We ran finite-field PBEsol on those unreacted O-H bonds that were held in place (9 per cell) around the step O-H* + SiMe3(NMe2) → O-SiMe3* + HNMe2 on α-quartz SiO2(10-10) with 7.6 vicinal silanols per nm² (cell covering 1.3 square nanometres) (remark: not checked against measurements; the product may have lower forms; each bond is taken as a local mode) and found that its summed IR stretch intensity (after the step, E ⊥ surface) is 57 km/mol.